DFT results

We ran r2SCAN on CuAl2SbSe2 [I-4m2] and found that its D_calc is 4.553 g/cm^3, its mean distance to the closest neighbouring atom is 2.477 angstrom, its a-axis lattice constant is 4.101 angstrom, its c lattice constant is 17.23 angstrom and its mean Sb-site bond distance (CN = 4) is 2.611 angstrom.
When Ru₃Ni₂Co₂ [No. 166] is calculated with PBEsol, the D_calc is 10.72 g/cm^3, the mean distance to the closest neighbouring atom is 2.498 angstrom, the a-axis lattice constant is 2.589 angstrom, the c lattice constant is 43.12 angstrom and the mean Ni-site bond distance (CN = 12) is 2.522 angstrom.
When Ti₂Re₂S₃Te₅ [No. 156] is calculated with rVV10, the D_calc is 6.906 g/cm^3, the mean distance to the closest neighbouring atom is 2.639 angstrom, the a-axis lattice constant is 3.566 angstrom, the c lattice constant is 26.26 angstrom and the mean Ti-site bond distance (CN = 6) is 2.708 angstrom.
We ran PBEsol on NaBa₂O₆Cl [No. 225] and found that its D_calc is 5.569 g/cm^3, its mean distance to the closest neighbouring atom is 1.985 angstrom, its a-axis lattice constant is 7.999 angstrom and its mean Cl-site bond distance (CN = 6) is 1.694 angstrom.
We ran r2SCAN on Cu₂CdSnSeS₃ [No. 1] and found that its D_calc is 5.032 g/cm^3, its mean distance to the closest neighbouring atom is 2.364 angstrom, its a-axis lattice constant is 5.578 angstrom, its b lattice parameter is 5.596 angstrom, its c lattice constant is 6.861 angstrom and its mean Sn-site bond distance (CN = 4) is 2.485 angstrom.
We ran PBEsol on ZrTiS₄ [No. 82] and found that its D_calc is 2.824 g/cm^3, its mean distance to the closest neighbouring atom is 2.281 angstrom, its a-axis lattice constant is 5.537 angstrom, its c lattice constant is 10.25 angstrom and its mean Zr-site bond distance (CN = 4) is 2.407 angstrom.
We ran r²SCAN+D3(BJ) on Ta₂WPtSe₈ [No. 187] and found that its D_calc is 8.831 g/cm^3, its mean distance to the closest neighbouring atom is 2.564 angstrom, its a-axis lattice constant is 3.423 angstrom, its c lattice constant is 25.44 angstrom and its mean Pt-site bond distance (CN = 6) is 2.529 angstrom.
When SnGeSeTe [R-3m] (R-3m order with 12% unlike pairs) is calculated with r2SCAN, the D_calc is 6.128 g/cm^3, the mean distance to the closest neighbouring atom is 2.956 angstrom, the a-axis lattice constant is 4.240 angstrom and the c lattice constant is 83.10 angstrom.
When In₂AlSe₄ [No. 113] is calculated with r2SCAN, the D_calc is 4.687 g/cm^3, the mean distance to the closest neighbouring atom is 2.565 angstrom, the a-axis lattice constant is 5.647 angstrom and the c lattice constant is 12.72 angstrom.
When LaSnSbO₆ [No. 162] is calculated with HSE06, the D_calc is 6.066 g/cm^3, the mean distance to the closest neighbouring atom is 2.060 angstrom, the a-axis lattice constant is 5.334 angstrom and the c lattice constant is 10.56 angstrom.
We ran r²SCAN+D3(BJ) on TaWNb₂S₈ [No. 156] and found that its D_calc is 5.844 g/cm^3, its mean distance to the closest neighbouring atom is 2.452 angstrom, its a-axis lattice constant is 3.287 angstrom, its c lattice constant is 24.51 angstrom and its mean Nb-site bond distance (CN = 6) is 2.461 angstrom.
When Na₂AlF₅ [No. 71] is calculated with PBEsol, the D_calc is 2.828 g/cm^3, the mean distance to the closest neighbouring atom is 1.944 angstrom, the a-axis lattice constant is 3.628 angstrom, the b lattice parameter is 5.356 angstrom, the c lattice constant is 10.15 angstrom and the mean Na-site bond distance (CN = 6) is 2.352 angstrom.
When MgLaNi₂Bi₂ [No. 164] is calculated with r2SCAN, the D_calc is 8.970 g/cm^3, the mean distance to the closest neighbouring atom is 2.784 angstrom, the a-axis lattice constant is 4.475 angstrom, the c lattice constant is 7.458 angstrom and the mean Bi-site bond distance (CN = 10) is 2.988 angstrom.
When K₂GeI₄ [No. 139] is calculated with PBEsol, the D_calc is 3.757 g/cm^3, the mean distance to the closest neighbouring atom is 3.060 angstrom, the a-axis lattice constant is 5.738 angstrom, the c lattice constant is 17.68 angstrom and the mean K-site bond distance (CN = 9) is 3.873 angstrom.
We ran HSE06 on K₂ZnCdAs₂ [No. 115] and found that its D_calc is 4.277 g/cm^3, its mean distance to the closest neighbouring atom is 2.940 angstrom, its a-axis lattice constant is 4.465 angstrom, its c lattice constant is 7.905 angstrom and its mean K-site bond distance (CN = 18) is 3.850 angstrom.
When Ag₂MnWO₆ [No. 146] is calculated with r2SCAN, the D_calc is 7.307 g/cm^3, the mean distance to the closest neighbouring atom is 1.977 angstrom, the a-axis lattice constant is 5.117 angstrom, the c lattice constant is 16.55 angstrom and the mean W-site bond distance (CN = 6) is 1.933 angstrom.
We ran r²SCAN+rVV10 on MoMnTe4 [P-3m1] and found that its D_calc is 6.915 g/cm^3, its mean distance to the closest neighbouring atom is 2.720 angstrom, its a-axis lattice constant is 3.656 angstrom, its c lattice constant is 13.72 angstrom and its mean Mo-site bond distance (CN = 6) is 2.755 angstrom.
When CdAuF₅ [No. 2] is calculated with PBEsol, the D_calc is 5.798 g/cm^3, the mean distance to the closest neighbouring atom is 1.976 angstrom, the a-axis lattice constant is 4.179 angstrom, the c lattice constant is 5.863 angstrom and the mean Cd-site bond distance (CN = 6) is 2.236 angstrom.
When ZrNb₃MoN₅ [No. 44] is calculated with PBEsol, the D_calc is 8.346 g/cm^3, the mean distance to the closest neighbouring atom is 2.159 angstrom, the a-axis lattice constant is 3.088 angstrom, the b lattice parameter is 4.345 angstrom, the c lattice constant is 15.89 angstrom and the mean Mo-site bond distance (CN = 6) is 2.192 angstrom.
We ran r2SCAN on ZrRuFeSi [No. 216] and found that its D_calc is 8.260 g/cm^3, its mean distance to the closest neighbouring atom is 2.622 angstrom, its a-axis lattice constant is 6.056 angstrom and its mean Si-site bond distance (CN = 8) is 2.622 angstrom.
We ran PBEsol on EuAgTeF [No. 129] and found that its D_calc is 7.990 g/cm^3, its mean distance to the closest neighbouring atom is 2.683 angstrom, its a-axis lattice constant is 4.224 angstrom, its c lattice constant is 9.467 angstrom and its mean Ag-site bond distance (CN = 8) is 2.923 angstrom.
We ran r2SCAN on Cr₃Re₄ [No. 139] and found that its D_calc is 16.07 g/cm^3, its mean distance to the closest neighbouring atom is 2.537 angstrom, its a-axis lattice constant is 2.960 angstrom, its c lattice constant is 21.26 angstrom and its mean Re-site bond distance (CN = 14) is 2.779 angstrom.
When Sc2InTe [R-3m] is calculated with r2SCAN, the D_calc is 5.463 g/cm^3, the mean distance to the closest neighbouring atom is 2.940 angstrom, the a-axis lattice constant is 3.930 angstrom, the c lattice constant is 22.66 angstrom and the mean Te-site bond distance (CN = 6) is 2.927 angstrom.
When W2RuAl3 [R-3m] is calculated with r2SCAN, the D_calc is 10.59 g/cm^3, the mean distance to the closest neighbouring atom is 2.530 angstrom, the a-axis lattice constant is 5.061 angstrom, the c lattice constant is 11.66 angstrom and the mean Ru-site bond distance (CN = 6) is 2.431 angstrom.
When BaSrMnSbO₆ [No. 216] is calculated with r2SCAN, the D_calc is 6.422 g/cm^3, the mean distance to the closest neighbouring atom is 2.165 angstrom, the a-axis lattice constant is 8.014 angstrom and the mean Mn-site bond distance (CN = 6) is 2.011 angstrom.
When V₂Si [No. 140] is calculated with r2SCAN, the D_calc is 5.483 g/cm^3, the mean distance to the closest neighbouring atom is 2.452 angstrom, the a-axis lattice constant is 5.716 angstrom, the c lattice constant is 4.819 angstrom and the mean V-site bond distance (CN = 15) is 2.821 angstrom. As measured, V2Si (phase not stated) has a density of 5.48 g/cm³ (288 to 298 K).
We ran PBEsol on GePb5C2 [Pm] and found that its D_calc is 8.816 g/cm^3, its mean distance to the closest neighbouring atom is 2.325 angstrom, its a-axis lattice constant is 8.003 angstrom, its b lattice parameter is 3.406 angstrom, its c lattice constant is 8.540 angstrom and its β (conventional cell) is 113.6 degrees.
We ran r2SCAN on PtRhNi [P3m1] and found that its D_calc is 14.51 g/cm^3, its mean distance to the closest neighbouring atom is 2.586 angstrom, its a-axis lattice constant is 2.700 angstrom, its c lattice constant is 12.93 angstrom and its mean Rh-site bond distance (CN = 12) is 2.659 angstrom.
When Mg₂SiGe₂ [No. 160] is calculated with r2SCAN, the D_calc is 2.978 g/cm^3, the mean distance to the closest neighbouring atom is 2.539 angstrom, the a-axis lattice constant is 3.712 angstrom, the c lattice constant is 62.22 angstrom and the mean Mg-site bond distance (CN = 4) is 2.907 angstrom.
We ran r2SCAN on In₆NP₄As [No. 156] and found that its D_calc is 5.116 g/cm^3, its mean distance to the closest neighbouring atom is 2.465 angstrom, its a-axis lattice constant is 4.094 angstrom, its c lattice constant is 20.16 angstrom and its mean distance between the In site and its first-shell neighbors is 2.513 angstrom.
When FeRh₃Ni₃ [No. 107] is calculated with PBEsol, the D_calc is 10.73 g/cm^3, the mean distance to the closest neighbouring atom is 2.518 angstrom, the a-axis lattice constant is 2.609 angstrom, the c lattice constant is 24.59 angstrom and the mean Rh-site bond distance (CN = 12) is 2.602 angstrom.
When CoCuO₄ [No. 65] is calculated with r2SCAN, the D_calc is 5.630 g/cm^3, the mean distance to the closest neighbouring atom is 1.834 angstrom, the a-axis lattice constant is 6.084 angstrom, the b lattice parameter is 6.270 angstrom, the c lattice constant is 2.883 angstrom and the mean Co-site bond distance (CN = 6) is 1.835 angstrom.